compound  symmetry  system  theory  remark  result
Cu1 K1 N2 V1  No. 115  +1% uniaxial strain along [110]  DFT (PBE)  -  net magnetization 0.2 μB per atom
Ge3 H1 Sr5  No. 140  -  PET-OMAD-S (machine-learned potential)  -  lowest ω_opt(Γ) (< 0 if imaginary) 29.10 cm-1
MnRuO3  R3c  -  RPBE  doubtful  net magnetization 0.6 μB per atom
Sn3CuO4  P4mm  -  optB88-vdW+U  -  density of electronic states g(E) within roughly 0.2 eV on either side of the Fermi level 0.222 states/eV per atom
C3 N1 Ti4  No. 221  +1.5% uniaxial strain along [001]  DFT (PBEsol)  -  density of electronic states g(E) within roughly 0.2 eV on either side of the Fermi level 0.223 states/eV per atom; strain-induced change in total energy 3.418 meV atom⁻¹; uniaxial stress σ (positive in tension) 7.311 GPa
Ge2 Pd3 Si2 Zr1  No. 6  -  DFT (PBE)  -  density of electronic states g(E) within roughly 0.2 eV on either side of the Fermi level 0.497 states/eV per atom
Hg3 S5 Se1 Zn3  No. 156  -  Stillinger-Weber (force field)  -  stiffness matrix element C44 24.03 GPa
Ge3 Hf3 N8  No. 6  -  HSE06@PBE  -  calculated energy gap 2.6 eV